Calculated properties

1. MgTiF₆ (R3̄, No. 148): r2SCAN+U+rVV10 electrons' least distance to the next band, among the states near their edge 0.00 eV, electron mass in the lightest direction 42.87 mₑ, electron mass in the heaviest direction 43.21 mₑ, distance from the electrons' edge to the other spin's 0.00 eV, electrons' distance to the next band at their edge 0.05 eV, holes' least distance to the next band, among the states near their edge 0.00 eV
2. K2TiHF7 (P21/m): r2SCAN+U+rVV10 electrons' least distance to the next band, among the states near their edge 0.00 eV, distance from the electrons' edge to the other spin's 0.00 eV, electrons' distance to the next band at their edge 0.04 eV, holes' least distance to the next band, among the states near their edge 0.00 eV, hole mass in the lightest direction 7.13 mₑ, distance from the holes' edge to the other spin's 0.00 eV